First-principles data

Within DFT (PBEsol), Ba-Ta co-doped m-Hf$_{0.5}$Zr$_{0.5}$O$_{2}$ (P21/c), 3.12 cat% Ba and 6.25 cat% Ta (stress-free, one quasi-random Zr15Hf14Ta2BaO64 cell) (remark: not checked against measurements) is found to have an energy relative to the polar Pca21 phase of -48.3 meV per formula unit. t-phase Hf$_{0.75}$Zr$_{0.25}$O$_{2}$ (P42/nmc) with 12.5% Gd (cation-site basis) and 3.12% compensating O vacancies (O-site basis) (stress-free, one quasi-random Hf21Zr7Gd4O62 cell) was studied in DFT (r2SCAN) (remark: the same calculation in r2SCAN+rVV10 missed its lab check; the tetragonal cell has distorted in this method; nearer to cubic than to tetragonal), where its energy relative to the polar Pca21 phase equals -2.6 meV per formula unit.